m-ZrO2, nearest-neighbor La_Zr–N_O pair, charge +3, spin 1/2, on the O site with 3 Zr at a mean 2.09 Å, about C1 symmetry, nucleus: Zr with 7 O at 2.02 to 2.30 Å and 1 N at 2.58 Å, 2.58 Å from the atom with the most spin by r²SCAN on HSE06 geometries (remark: the isotropic part lacks core polarization; in a test radical the isotropic part was over 25% off the all-electron value) -> ⁹¹Zr anisotropic hyperfine coupling constant b (A∥ = a + 2b) -1.34 MHz
HfZrO4 in Pc, nearest-neighbor La_Hf–La_Zr pair, polar orthorhombic phase, Hf and Zr in alternate (001) planes, charge -1, spin 1/2, about C1 symmetry, nucleus: Zr with 7 O at 2.03 to 2.26 Å, 2.26 Å from the atom with the most spin by PBEsol on HSE06 geometries (remark: this charge is never the stable one; the defect's images may have set the spin's place; the isotropic part lacks core polarization) -> ⁹¹Zr anisotropic hyperfine coupling constant b (A∥ = a + 2b) -0.55 MHz